| compound | space group | system | method | adsorption energy of H by RPBE [eV] | adsorption energy of OH by RPBE [eV] | adsorption energy of H less that of OH by RPBE [eV] |
|---|---|---|---|---|---|---|
| Tm3Pd4Ge4 | Immm | (121) surface | RPBE | -0.23 | -1.04 | 0.82 |